Calculated properties

Pa2PbSe6 (P-31m, No. 162); r2SCAN+rVV10; hole mass (in the ab plane): 0.37 m_e; hole mass (along c): 0.31 m_e
GaFe5Ge2 (I4/mmm, No. 139); r²SCAN; shear modulus: 59.3 GPa; Young's modulus: 155 GPa; Poisson ratio: 0.31; density: 7.98 g/cm³; hydrostatic bulk modulus: 134 GPa; universal anisotropy index: 1.1